{"formula": "Ta₂Ir₆B (tantalum iridium boride)", "sg": "#225", "case": "hafnium at the tantalum position, 1 in 8", "xc": "DFT (PBEsol)", "density of electronic states g(E) within roughly 0.4 eV on either side of the Fermi level [states/eV per atom]": 0.470}